Computed values

| compound | symmetry | case | theory | result | lab value |
|---|---|---|---|---|---|
| Sr2Hf3O8 | C2/m | - | r²SCAN+U ΔSCF, scaled to measurement | predicted lowest Ce³⁺ 4f → 5d excitation energy 3.84 eV | - |
| intermetallic HoNi4Zn8(100) surface | I4/mmm, #139 | without spin polarization | DFT-r2SCAN | specific surface energy 1.40 J m-2 | - |
| UFeGa | P-62m | (11-21) surface | DFT-r2SCAN | specific surface energy 1.40 J m-2 | - |
| Gd3FeO6 (gadolinium iron oxide) | Cmc2_1, #36 | (110) surface plane | DFT-r2SCAN | electron affinity at the semilocal level 2.40 eV; ionization potential (semilocal DFT) 4.95 eV | - |
| Hf8Ti15OsO48 | P1 | - | DFT-r2SCAN | volumetric mass density 6.22 g/cm³; signed distance to the hull of all other phases (positive above) 46 meV per atom; energy of cohesion 7.03 eV per atom | - |
| inverse spinel zinc orthostannate(110) surface | Imma, #74 | - | r²SCAN+rVV10 | specific surface energy 1.40 J m-2 | - |
| Hf2TaC2 (hafnium tantalum carbide) | C2/c, #15 | Se interstitial defect (Se_i) | DFT-r2SCAN | interstitial selenium binding energy 0.19 eV; excess volume of the cell with one added Se atom over the pristine cell 15.7 Å³; total magnetic moment of the cell with one extra Se atom relative to the pristine cell 0.00 μ_B | - |
| pyrite-type magnesium fluoride | - | - | DFT-r2SCAN | calculated E_gap 8.03 eV | MgF2 (P42/mnm): optical gap 11.8 eV (single crystal, approximate one-photon absorption edge) |